Computed values

## UNiGa [P-62m, hexagonal]
r2SCAN results
net magnetization: 0.0 Bohr magnetons per atom
measured: saturation moment per atom 0.433 μB (single crystal, along c)

## BaNiN [Pnma, orthorhombic]
r2SCAN results
net magnetization: 0.0 Bohr magnetons per atom

## LiMoN2F4 [I-4, tetragonal]
r2SCAN results
net magnetization: 0.0 Bohr magnetons per atom

## PdCrCl6 [C2/m, monoclinic]
r2SCAN+U+rVV10 results
remark: the magnetic order is undecided
net magnetization: 0.2 Bohr magnetons per atom

## YAg2BiSe4 [C2/m, monoclinic]
r2SCAN+rVV10 results
net magnetization: 0.0 Bohr magnetons per atom

## Y5Co2Zn4 [P2/m, monoclinic]
r2SCAN results
net magnetization: 0.1 Bohr magnetons per atom

## NiF3 [R-3]
r2SCAN results
net magnetization: 0.2 Bohr magnetons per atom

## AgCd [P-62m, hexagonal]
r2SCAN results
net magnetization: 0.0 Bohr magnetons per atom

## Chevrel phase MgMo6S8
r2SCAN results
net magnetization: 0.0 Bohr magnetons per atom

## IrSeI [P213, cubic]
optB86b-vdW results
net magnetization: 0.0 Bohr magnetons per atom

## Rb4Cr3O11 [Cm]
r2SCAN results
net magnetization: 0.0 Bohr magnetons per atom

## Cs2ZrF6 [Fm-3m, cubic]
r2SCAN0 results
net magnetization: 0.0 Bohr magnetons per atom

## O1-NiO2
r2SCAN+rVV10 results
net magnetization: 0.0 Bohr magnetons per atom

## RbBiMgPdO6 [P6322, hexagonal]
r2SCAN+rVV10 results
net magnetization: 0.0 Bohr magnetons per atom

## BaZrTe3 [Cmcm, orthorhombic]
r2SCAN+rVV10 results
net magnetization: 0.0 Bohr magnetons per atom

## V2AsCl [R-3m, rhombohedral]
r2SCAN results
net magnetization: 0.0 Bohr magnetons per atom

## Cs4PdTe2 [R-3m, rhombohedral]
r2SCAN+rVV10 results
net magnetization: 0.0 Bohr magnetons per atom

## Na2IrH7 [Imm2, orthorhombic]
r2SCAN results
net magnetization: 0.0 Bohr magnetons per atom

## GdTiVN4 [Amm2]
r2SCAN results
net magnetization: 1.0 Bohr magnetons per atom

## NaCaIrH6 [F-43m, cubic]
r2SCAN results
net magnetization: 0.0 Bohr magnetons per atom

## BaSmPt [P4/nmm, tetragonal]
r2SCAN results
remark: 4f moments left out; the magnetic order is undecided
net magnetization: 0.0 Bohr magnetons per atom

## LaCu2 [P6/mmm, hexagonal]
r2SCAN results
net magnetization: 0.0 Bohr magnetons per atom

## Ca2MgMn2As2O2 [R-3m, rhombohedral]
r2SCAN results
net magnetization: 0.0 Bohr magnetons per atom

## ScVN2 [P63/mmc, hexagonal]
r2SCAN results
net magnetization: 0.0 Bohr magnetons per atom

## D023 MnPd3 [I4/mmm]
r2SCAN results
net magnetization: 0.0 Bohr magnetons per atom

## Co2RuO4 [Imma, orthorhombic]
r2SCAN results
remark: the magnetic order is undecided
net magnetization: 0.0 Bohr magnetons per atom

## Li2Nb2CN2 [P63mc, hexagonal]
r2SCAN results
net magnetization: 0.0 Bohr magnetons per atom

## EuSO4 [I-42m, tetragonal]
r2SCAN results
net magnetization: 1.2 Bohr magnetons per atom

## AuPTe [P21, monoclinic]
r2SCAN+rVV10 results
net magnetization: 0.0 Bohr magnetons per atom

## ScSnB2 [P3m1, trigonal]
r2SCAN results
net magnetization: 0.0 Bohr magnetons per atom

## Na2PtPb [P63/mmc, hexagonal]
PBEsol results
net magnetization: 0.0 Bohr magnetons per atom

## ErRh2In [Fm-3m]
PBE results
remark: 4f moments left out
net magnetization: 0.0 Bohr magnetons per atom